First-principles data

pristine β-Si3N4(0001), Pt atom (in C8H12Pt; bonded to 3 C, and to N of the surface) of reacted Pt(MeCp)Me3 (split into C9H15Pt (on N and Si) and H (on N)), adsorbate coverage of 0.67 per nm² / HSE06 ΔSCF on r2SCAN+rVV10 geometries (remark: not checked against measurements; the surface is metastable, as it has a lower form; other products may be lower; less sure for a transition metal in a compound) / core-level Pt 4f7/2 binding-energy shift (relative to Pt bonded to 8 C in gaseous Pt(MeCp)Me3): -0.07 eV